DFT (PBEsol) run on low-cristobalite SiO2(101) (single-silanol coverage: 4.9 nm⁻²), band of the antisymmetric deformation of CH3 bonded to Si (6 modes per cell) at the reacting site before the step O-SiMe3* + Sn(NMe2)4 → O-Sn(NMe2)3* + SiMe3(NMe2) (earlier: SiMe3(NMe2) binds at O-H and loses NMe2 as HNMe2), lateral cell size 1.6 nm² (remark: such values missed their lab check in r2SCAN+rVV10) finished: harmonic wavenumber (intensity-weighted mean) = 1389 cm-1
rev-vdW-DF2 run on bare Si(100), with buckled dimers (p(2×2)), band of the Hf-Cl stretch of Cl bonded to Hf (mixed with the motion of the slab's own bonds; the lower in wavenumber of 2 such; 2 modes per cell) at the reacting site before the step HfCl3* → HfCl2* + Cl* (earlier: HfCl4 dissociates at its bond to Cl), 1.2 nm² cell (remark: less sure, as it couples to atoms that were held) finished: harmonic wavenumber (intensity-weighted mean) = 327 cm-1
r2SCAN+rVV10 run on β-Si3N4(0001) with NH2 and NH coverages of 6.0 and 6.0 nm⁻², band of the Hf-N stretch of NH2 bonded to Hf (mixed with the rock of CH3 bonded to N; 2 modes per cell) at the reacting site before the step N-Hf(NH2)(NMe2)2* + NH3 → N-Hf(NH2)2(NMe2)* + HNMe2 (earlier: Hf(NMe2)4 binds at N-H and loses NMe2 as HNMe2, then NH3 replaces the grafted group's NMe2 with NH2, releasing HNMe2), lateral cell size 1.5 nm² (remark: such values missed their lab check in r2SCAN+rVV10; less sure, as it couples to atoms that were held) finished: harmonic wavenumber (intensity-weighted mean) = 522 cm-1, harmonic wavenumber with D in place of H = 470 cm-1
HSE06 at r2SCAN's lattice run on monoclinic ZrO2 (P21/c, No. 14), Si–F defect pair (Si(Zr)–F(i)), charge -1, C1 symmetry, local vibrational mode: the 3rd highest of 4 (remark: its lab check passed, but had no case like this) finished: harmonic wavenumber = 971 cm-1